[DFT-r2SCAN] monoclinic Nb2CN (Pm, #6), Ta on the Nb site (Ta_{Nb}) (site 5 of 8), 1 in 16 (remark: doubtful: the cells may differ in a second way, such as a distortion that only some of them made, so their differences needn't come from the stated change): N(E) within ~0.4 eV of EF = 0.342 states/eV per atom
[rSCAN] Hf2CrN3 (P-3m1), Zr substituting for Hf, 25% Zr: N(E) within ~0.4 eV of EF = 0.292 states/eV per atom, electron spin polarization in an energy window around EF = -10.38 %, net spin magnetization integrated over the cell = 4.407 Bohr magnetons, largest atomic spin magnetic moment = 2.396 Bohr magnetons
[r2SCAN+rVV10] orthorhombic TaNb2Si6 (C222, #21): N(E) within ~0.4 eV of EF = 0.304 states/eV per atom
[DFT-PBE] monoclinic ordered Ga0.25Al0.75As (P2/m, #10), neutral vacancy on the Al sublattice (V_{Al}) (site 1 of 3), 32-atom cell: N(E) within ~0.4 eV of EF = 0.432 states/eV per atom
[DFT-PBE] tetragonal ordered Zr0.5Ti0.5N (P4/mmm, #123), neutral O in an interstitial position (O_{i}), 32-atom cell: N(E) within ~0.4 eV of EF = 0.409 states/eV per atom
[vdW-DF2] trigonal TaSnSe4 (P-3m1, #164), As on the Se site (As_{Se}) (next to 3 Ta), 6.25% As: N(E) within ~0.4 eV of EF = 0.441 states/eV per atom
[TPSS] rhombohedral Si2CGe (R3m, #160), Sb on the Si site (Sb_{Si}) (next to 4 C), 1 in 16: N(E) within ~0.4 eV of EF = 0.171 states/eV per atom
[DFT-r2SCAN] Ti5NbRu6 (I4/mmm), Hf substituting for Ti (site 3 of 3), 10% Hf: N(E) within ~0.4 eV of EF = 0.483 states/eV per atom
[DFT-PBEsol] tetragonal Li4RhH4 (I4/m, #87): N(E) within ~0.4 eV of EF = 0.140 states/eV per atom
[r2SCAN+D3(BJ)] CaIn2 (P63/mmc), Ga substituting for In, under -2.4% of biaxial strain in the (0001) plane, 25% Ga: N(E) within ~0.4 eV of EF = 0.138 states/eV per atom
[DFT-PBEsol] monoclinic Hf5C2N3 (C2/m, #12), B on the N site (B_{N}) (site 1 of 2), 1 in 9: N(E) within ~0.4 eV of EF = 0.216 states/eV per atom
[DFT-PBE] Sc (Fm-3m), Ta substituting for Sc, 1 in 27: N(E) within ~0.4 eV of EF = 1.778 states/eV per atom
[DFT-r2SCAN] monoclinic GePbSi2C3Sn (Pm, #6): N(E) within ~0.4 eV of EF = 0.041 states/eV per atom, mixing energy relative to GeSi3C3Sn and GePb3C3Sn in the Pmm2 structure = 74.29 meV/atom
[DFT-PBEsol] orthorhombic IrPtSi2 (Pmn2_1, #31): N(E) within ~0.4 eV of EF = 0.150 states/eV per atom
[DFT-PBE] SnGe (Imm2), P substituting for Ge (site 3 of 5), 1 in 15 (remark: doubtful: it relaxed to a cell whose proportions differ from the given one's by over 8%): N(E) within ~0.4 eV of EF = 0.171 states/eV per atom
[DFT-PBEsol] rhombohedral Li2PtOsO6 (R-3, #148): N(E) within ~0.4 eV of EF = 0.414 states/eV per atom